{"formula": "tetragonal La2ZnO4 (lanthanum zinc oxide)", "sg": "I4/mmm, #139", "case": "Sr(La)", "xc": "a hydrogen-like model (on r²SCAN's band mass)", "acceptor ionization energy [eV]": 0.02, "min(E_T − E_V, E_C − E_T) for the deepest defect level [eV]": 0.02}